Formula  Space group  Case  Functional  Remark  Result
MgHfN2  No. 156  -1.5% biaxial strain parallel to (11-20)  GGA-PBEsol  -  ΔE vs. the undeformed cell 6.722 meV atom⁻¹; average in-plane normal stress (+ tensile, − compressive) -5.964 GPa
orthorhombic silicon diselenide  -  +1.5% biaxial strain parallel to (001)  rev-vdW-DF2  -  ΔE vs. the undeformed cell 0.653 meV atom⁻¹; average in-plane normal stress (+ tensile, − compressive) 0.349 GPa
Ba2HfSe4  P21/m  +2.25% shear strain between [100] and [010]  MACE-MPA-0 (machine-learned potential)  -  ΔE vs. the undeformed cell -0.276 meV atom⁻¹; shear stress -0.082 GPa
Mg6SeS2Te3  P31m  +1% biaxial strain in the (0001) plane  MACE-MPA-0+D3(BJ) (machine-learned potential)  -  ΔE vs. the undeformed cell 1.367 meV atom⁻¹; average in-plane normal stress (+ tensile, − compressive) 0.780 GPa
MnCo3Pd  No. 44  -2.4% biaxial strain parallel to (010)  MACE-MPA-0 (machine-learned potential)  -  ΔE vs. the undeformed cell 3.970 meV atom⁻¹; average in-plane normal stress (+ tensile, − compressive) -2.612 GPa
BaMgCu  P4/nmm  -2% biaxial strain in the (001) plane  r2SCAN meta-GGA  doubtful  ΔE vs. the undeformed cell 3.012 meV atom⁻¹
TiCo4Pt  No. 216  (111) in-plane biaxial strain of -1.5%, no out-of-plane cell relaxation  GGA-PBEsol  -  ΔE vs. the undeformed cell 9.510 meV atom⁻¹; average in-plane normal stress (+ tensile, − compressive) -8.387 GPa
ZnCN2  R-3m  +1% uniaxial strain along [1-100]  rev-vdW-DF2  -  ΔE vs. the undeformed cell 0.363 meV atom⁻¹; longitudinal stress in uniaxial tension (+) or compression (−) 1.165 GPa
C40 chromium disilicide  -  +1% axial strain in the [11-20] direction  r2SCAN meta-GGA  -  ΔE vs. the undeformed cell 1.477 meV atom⁻¹; longitudinal stress in uniaxial tension (+) or compression (−) 4.049 GPa
P2-type sodium cobalt oxide  -  under +3% shear between [1-100] and [0001]  GGA-PBEsol  -  ΔE vs. the undeformed cell 1.588 meV atom⁻¹; shear stress 1.806 GPa
ordered SrZn2Ge0.5Si1.5  No. 115  -1% biaxial strain parallel to (001)  PET-MAD-S 1.6 (machine-learned potential)  -  ΔE vs. the undeformed cell 1.448 meV atom⁻¹; average in-plane normal stress (+ tensile, − compressive) -1.211 GPa
Ba2Li6In  P-3m1  +1.5% uniaxial strain along [0001]  PET-OMat-S (machine-learned potential)  -  ΔE vs. the undeformed cell 0.421 meV atom⁻¹; longitudinal stress in uniaxial tension (+) or compression (−) 0.301 GPa
diplatinum silicide (Pt2Si)  No. 139  (100) in-plane biaxial strain of +3.6%, no out-of-plane cell relaxation  PET-OMat-S (machine-learned potential)  -  ΔE vs. the undeformed cell 48.12 meV atom⁻¹; average in-plane normal stress (+ tensile, − compressive) 12.32 GPa
In3Ga4P4As3  No. 160  -3% biaxial strain parallel to (0001)  HSE06 hybrid DFT  -  ΔE vs. the undeformed cell 17.55 meV atom⁻¹; average in-plane normal stress (+ tensile, − compressive) -4.516 GPa
KLaZrSnO6  No. 82  -1% biaxial strain parallel to (110)  r2SCAN meta-GGA  -  ΔE vs. the undeformed cell 3.296 meV atom⁻¹; average in-plane normal stress (+ tensile, − compressive) -3.665 GPa
LaY3Ge2Mo2O16  No. 5  (010) in-plane biaxial strain of +3%, no out-of-plane cell relaxation  r2SCAN meta-GGA  -  ΔE vs. the undeformed cell 22.80 meV atom⁻¹; average in-plane normal stress (+ tensile, − compressive) 9.512 GPa
rhombohedral perovskite LaCuO3  -  +2% axial strain in the [11-20] direction  PET-MAD-S 1.6 (machine-learned potential)  -  ΔE vs. the undeformed cell 2.180 meV atom⁻¹; longitudinal stress in uniaxial tension (+) or compression (−) 3.288 GPa
Ag2AsOF5  No. 44  (001) in-plane biaxial strain of +2%, no out-of-plane cell relaxation  SevenNet-l3i5 (machine-learned potential)  -  ΔE vs. the undeformed cell 3.421 meV atom⁻¹; average in-plane normal stress (+ tensile, − compressive) 1.404 GPa
Al3B4N7  R3m  +1% uniaxial strain along [11-20]  PET-MAD-S 1.6 (machine-learned potential)  -  ΔE vs. the undeformed cell 0.990 meV atom⁻¹; longitudinal stress in uniaxial tension (+) or compression (−) 4.021 GPa
wurtzite AlP  P63mc  -0.75% biaxial strain in the (0001) plane  CHGNet 0.3.0 (machine-learned potential)  -  ΔE vs. the undeformed cell 0.215 meV atom⁻¹; average in-plane normal stress (+ tensile, − compressive) -0.157 GPa
Mg3Ni2PdGa3  P-6  -1% uniaxial strain along [11-20]  r2SCAN meta-GGA  doubtful  ΔE vs. the undeformed cell 0.612 meV atom⁻¹
tetradymite-type Sb2SeTe2  -  -2% biaxial strain parallel to (11-20)  PET-OMAD-S+D3(BJ) (machine-learned potential)  -  ΔE vs. the undeformed cell 5.450 meV atom⁻¹; average in-plane normal stress (+ tensile, − compressive) -1.691 GPa
ordered GaTe0.25S0.75  No. 6  under +1.12% shear between [100] and [010]  SevenNet-0+D3(BJ) (machine-learned potential)  -  ΔE vs. the undeformed cell 0.185 meV atom⁻¹; shear stress 0.223 GPa
TiSiGe  No. 43  +2% axial strain in the [100] direction  GGA-PBEsol  doubtful  ΔE vs. the undeformed cell 3.927 meV atom⁻¹
CrRh5  No. 123  +1.2% axial strain in the [100] direction  PET-OMat-S (machine-learned potential)  -  ΔE vs. the undeformed cell 2.258 meV atom⁻¹; longitudinal stress in uniaxial tension (+) or compression (−) 4.341 GPa
yttrium oxytelluride (Y2O2Te)  No. 139  -1% biaxial strain parallel to (110)  PET-OMat-S (machine-learned potential)  -  ΔE vs. the undeformed cell 1.788 meV atom⁻¹; average in-plane normal stress (+ tensile, − compressive) -1.533 GPa
ordered Cd0.8Hg0.2S0.8Te0.2  No. 8  +1.6% biaxial strain parallel to (001)  Stillinger-Weber (force field)  -  ΔE vs. the undeformed cell 4.334 meV atom⁻¹; average in-plane normal stress (+ tensile, − compressive) 1.626 GPa
SrLaCuS3  No. 63  under uniaxial strain of +1.6% in the [010] direction, other dimensions fixed  GGA-PBEsol  -  ΔE vs. the undeformed cell 1.082 meV atom⁻¹; longitudinal stress in uniaxial tension (+) or compression (−) 1.076 GPa
CdSbO2F  No. 11  +1% axial strain in the [010] direction  SevenNet-l3i5+D3(BJ) (machine-learned potential)  -  ΔE vs. the undeformed cell 0.410 meV atom⁻¹; longitudinal stress in uniaxial tension (+) or compression (−) 0.849 GPa
GeH3Cl  Cmc21  -1% biaxial strain in the (001) plane  rVV10  -  ΔE vs. the undeformed cell 0.156 meV atom⁻¹; average in-plane normal stress (+ tensile, − compressive) -0.164 GPa
Mn7Ni  No. 47  +1.5% biaxial strain parallel to (001)  MEAM (force field)  -  ΔE vs. the undeformed cell 1.972 meV atom⁻¹; average in-plane normal stress (+ tensile, − compressive) 1.653 GPa
K2AgCl  No. 63  under +2.25% shear between [001] and [100]  DFT-LDA  -  ΔE vs. the undeformed cell 0.781 meV atom⁻¹; shear stress 0.367 GPa